Simulation summary

PbSnSeTe [No. 160], bismuth substitutional on tellurium, substitution level 1/7; GGA-PBEsol (remark: doubtful); substitutional energy: 1.05 eV
silver copper sulfide [No. 62], cadmium substitutional on copper, substitution level 1/8; PET-OMat-S (machine-learned potential); substitutional energy: 0.30 eV
Heusler LiAg2In, lutetium substitutional on silver, substitution level 1/16; r²SCAN+D3(BJ) (remark: doubtful: it includes the strain energy of another functional's geometry); substitutional energy: 0.49 eV
CdZnO2 (cadmium zinc oxide) [No. 115], magnesium substitutional on zinc, substitution level 1/8; SevenNet-l3i5 (machine-learned potential); substitutional energy: -2.37 eV
NbMoCN [No. 156], hafnium substitutional on niobium, substitution level 1/9; GGA-PBEsol (remark: doubtful: it includes the strain energy of another functional's geometry); substitutional energy: -0.25 eV
SnGeSi3 [No. 160], indium substitutional on tin (site 2 of 2), substitution level 1/6; LDA (remark: doubtful: it includes the strain energy of another functional's geometry); substitutional energy: 0.54 eV
LuScSi2O7 [No. 5], chlorine substitutional on oxygen (site 3 of 4), substitution level 1/21; SevenNet-l3i5+D3(BJ) (machine-learned potential); substitutional energy: 4.12 eV
WMoSe3Te [No. 156], bismuth substitutional on tungsten, substitution level 1/4; rev-vdW-DF2; substitutional energy: 3.94 eV